DFT results

formula; symmetry; system; theory; remark; result
SrNd2Ga2O7; Cc; (100) surface; r2SCAN; may be polar; surface energy σ 1.36 J/m2
Sc4Hf11NbN16; P4/mmm; -; LDA; -; net magnetic moment μ 0.00 μB per atom
SrNiO3 (strontium nickelate); P6322; -; r2SCAN+U; -; mass per unit volume 4.70 g/cm^3
Zr5Ga3; P63/mcm; -; r2SCAN; -; "mass per unit volume 6.76 g/cm^3; energy above the lowest-energy combination of other phases 4 meV per atom; atomisation energy per atom 5.20 eV atom⁻¹; electronic DOS g(EF) 0.63 per eV per atom"